First-principles data

| formula | space group | functional | magnetic moment per atom [μ_B/atom] |
|---|---|---|---|
| KTi2F7 | I4/mmm | r2SCAN+U | 0.0 |